The Ge(Zr) defect in monoclinic ZrO2 [#14] (charge -1, spin 1/2, about C1 symmetry, nucleus: Zr with 7 O at 2.04 to 2.28 Å, 3.65 Å from the atom with the most spin) was studied in DFT-HSE06 (remark: this charge is never the stable one), where its quadrupole interaction constant eQV_zz/h for zirconium-91 equals -21.9 MHz, its asymmetry parameter of the electric-field-gradient (EFG) tensor equals 0.45, its atomic spin population (Voronoi partitioning) equals 0.011 electrons, its PAW-sphere s spin population of the atom equals 0.002 electrons, its p-projected spin magnetization within the atom's PAW sphere equals 0.001 electrons and its integrated d spin density inside the atomic PAW sphere equals 0.009 electrons.